DFT results

O dangling bond (backed by one Si) with F in place of the O near the interface of SiO2 on Si(001), 4.0 Å into the amorphous SiO2 from interface 1
functional: hybrid DFT (HSE06)
remark: one site in one model; not checked against measurements
passivation reaction energy (negative if exothermic) exchanging atoms with F2 molecules and O2 molecules (Fermi level at mid-gap of Si): -2.50 eV